| formula | symmetry | case | theory | remark | result | experimental value |
|---|---|---|---|---|---|---|
| cesium palladium iodide CsPdI<sub>3</sub> | C2/m, No. 12 | - | v2-sregTM | - | calculated minimum vertical band gap 1.311 eV | - |
| ferroelectric NbLiO<sub>3</sub> | - | (0001) in-plane biaxial strain of +1% | PBEsol | - | lowest optical phonon frequency at Γ (imaginary shown as negative) 143.3 1/cm; average lattice thermal conductivity at 300 K 3.428 W m⁻¹ K⁻¹; basal-plane (⊥ c) lattice thermal conductivity at T = 300 K 3.070 W m⁻¹ K⁻¹; c-axis κ<sub>lat</sub> at 300 K 4.143 W m⁻¹ K⁻¹; direction-averaged lattice contribution to the thermal conductivity at 300 K with every element isotopically pure 3.431 W m⁻¹ K⁻¹ | unstrained NbLiO3 (R3c): thermal conductivity = 4.18 W/(m K), thermal conductivity = 4.5 W/(m K) (single crystal, in the basal plane, 300 K), thermal conductivity = 4.4 W/(m K) (single crystal, along c, 300 K) |
| AsPO<sub>4</sub> | Cmcm, No. 63 | - | r²SCAN+rVV10 | - | reciprocal of the direction-averaged inverse hole effective mass 0.725 m₀ | - |
| In<sub>2</sub>B<sub>3</sub>As<sub>4</sub>Sb | Cm, No. 8 | - | MACE-MPA-0 (machine-learned potential) | - | lowest optical phonon frequency at Γ (imaginary shown as negative) 37.80 1/cm | - |
| copper tin sulfide Cu<sub>2</sub>SnS<sub>3</sub> | Imm2, No. 44 | - | HSE06 | doubtful | calculated band-gap energy 0.60 eV | - |
| rubidium zinc antimonide Rb<sub>4</sub>ZnSb<sub>2</sub> | R-3m, No. 166 | - | HSE06 | - | cell volume per atom 48.4 Å^3/atom | - |
| Pt<sub>2</sub>TiSe<sub>4</sub>Te<sub>2</sub> | P-3m1, No. 164 | -2% axial strain in the [11-20] direction | r²SCAN+rVV10 | - | electronic density of states near the Fermi level (within about 0.2 eV) 0.293 states/eV per atom; spin polarisation near the Fermi level 61.45 %; maximum local spin moment 0.285 Bohr magnetons | - |
| Ni<sub>2</sub>CoSi<sub>3</sub>P<sub>6</sub> | C2, No. 5 | - | MACE-MPA-0 (machine-learned potential) | - | E<sub>form</sub> -0.27 eV atom⁻¹ | - |